Formula & Symmetry & System & Functional & Mean N–Ge distance over 3 neighbors of the defect N atom in a 64-site cell with one k-point [angstrom] \\
\hline
diamond-cubic Ge & Fd-3m & N on Ge's site next to a vacancy of Ge, at the measured lattice, charge -3, C3v symmetry & HSE06 & 1.954 \\